Computed values

r²SCAN+rVV10 predicts that neutral interstitial palladium (Pd$_{i}$) in CaPd$_4$Al$_6$ (P$\bar{6}$m2) (33-atom cell) has an electronic DOS in a window of about ±0.4 eV centered on the Fermi energy of 0.308 states/eV per atom.

HSE06 predicts that the (001) surface of Pd8AuZn2 (C2/m) (5.9 Å film) has a calculated electronic band gap of 0.00 eV.

r2SCAN gives a cadmium dopant on a platinum site (Cd$_{Pt}$) in L12 Pt$_3$In (Pm$\bar{3}$m) (1 in 24) an electronic DOS in a window of about ±0.4 eV centered on the Fermi energy of 0.598 states/eV per atom.

HISS+SOC gives a phosphorus dopant on an arsenic site (P$_{As}$) (site 1 of 3) in In$_2$Ga$_4$As$_5$Sb (C2) (1 in 10) a calculated largest energy gap near the Fermi level of 0.988 eV and a calculated ε(lowest unoccupied) − ε(highest occupied) of 0.988 eV.

PBEsol predicts that LiUN2 (I41/amd) has an electronic DOS in a window of about ±0.4 eV centered on the Fermi energy of 0.927 states/eV per atom, a spin polarization ratio near the Fermi energy of 66.00 % and a largest on-site spin moment of 0.797 μB.

r²SCAN+SOC gives Pt substituting for Ag (next to 11 Ag and 1 Al) in Ag6Al (C2/m) (1 in 24) an electronic DOS in a window of about ±0.4 eV centered on the Fermi energy of 0.274 states/eV per atom.

HISS predicts that a sheet of Ag2WSe4 (I-42m) (2 layers) has an effective mass of electrons of 0.56 m0.

r²SCAN+SOC predicts that the (110) surface plane of ordered Mg$_{0.75}$Zn$_{0.25}$Au (P4/mmm) (9.2 Å film) has a workfunction of 4.28 eV.

mBEEF predicts that the (110) surface of Ni4Si (I4/m) (11.5 Å film) (remark: doubtful: the average over energy may be far from the value at the Fermi level itself, and can even change the other way) has an electronic DOS in a window of about ±0.2 eV centered on the Fermi energy of 1.306 states/eV per atom.

PBEsol predicts that the (010) surface plane of GdScO$_3$ (P2$_1$/m) (7.7 Å film) has a magnetization M of 1.40 Bohr magnetons per atom.

HSE06 predicts that Mg$_2$LaAu$_4$Zn (R$\bar{3}$m) (remark: doubtful: it includes the strain energy of another functional's geometry) has a formation energy per atom of -0.58 eV per atom.

HSE06 predicts that neutral hydrogen in an interstitial position (H$_{i}$) in Ta$_2$VO$_6$ (P$\bar{3}$1m) (27-atom cell, from the pure elements) (remark: doubtful: it includes the strain energy of another functional's geometry) has a formation energy of 0.91 eV.

PBEsol gives the (11-20) surface of In4P3Sb (R3m) (6.4 Å film) an E$_{vac}$ − E$_{CBM}$ of 4.62 eV.

r2SCAN predicts that a silicon dopant on a gallium site (Si$_{Ga}$) in Ba$_2$Mg$_6$Ga$_3$ (P31m) (1 in 9) has a lattice parameter a of 8.639 Å, a cell length c of 4.651 Å, a mean dopant–neighbour distance over the 5 closest atoms of 2.798 Å and an atomic volume change ΔΩ/Ω$_0$ of -0.779 %.

PBEsol gives the (001) surface plane of Ag$_2$S (P2$_1$2$_1$2$_1$) (10.6 Å film) an E$_{vac}$ − E$_{CBM}$ of 5.08 eV. Experiment gives Ag2S (P21/c) an electron affinity of 3.66 eV.

PBEsol predicts that the (001) surface of SrH4N2 (I41/amd) (10.9 Å film) has a specific surface energy of 0.37 J m-2.

PBEsol gives the (11-20) surface of Ba2AuP (R-3m) (9.3 Å film) an E$_{vac}$ − E$_{CBM}$ of 2.67 eV.

r2SCAN gives a bismuth dopant on a tungsten site (Bi$_{W}$) in MoPt2-type WPt$_2$ (1 in 9) a substitution energy E$_{sub}$ of 2.51 eV.

LDA predicts that the (110) surface plane of Sc$_3$AuGa$_2$ (P4/mmm) (7.2 Å film) (remark: doubtful: it includes the strain energy of another functional's geometry) has a specific surface energy of 1.43 J m-2.

r²SCAN+rVV10 predicts that a neutral Co-on-Sc antisite in Sc2CoAl3 (P63/mmc) (36-atom cell) (remark: doubtful: the cells may be in different spin or electronic states, so their differences needn't come from the stated change) has an electronic DOS in a window of about ±0.4 eV centered on the Fermi energy of 0.554 states/eV per atom.

HSE06 gives the (010) surface of V5Ge (Cmmm) (12.2 Å film) an electronic DOS in a window of about ±0.2 eV centered on the Fermi energy of 0.588 states/eV per atom.

r2SCAN predicts that the (110) surface plane of IrCu (P4/nmm) (7.7 Å film) has an average distance from each atom to its closest neighbor of 2.518 Å, a height difference between the highest and lowest nuclei in the film of 5.638 Å and a shortest nearest-neighbor distance of 2.440 Å.

HSE06 predicts that a silver dopant on a rhodium site (Ag$_{Rh}$) (site 2 of 2) in Ir$_5$Rh$_3$ (P4/mmm) (16.7% Ag) has an electronic DOS in a window of about ±0.4 eV centered on the Fermi energy of 0.776 states/eV per atom.

LDA gives TaWV$_2$S$_8$ (Pmm2) an electronic DOS in a window of about ±0.4 eV centered on the Fermi energy of 0.625 states/eV per atom, a spin polarization ratio near the Fermi energy of -0.08 % and a largest on-site spin moment of 0.146 μB.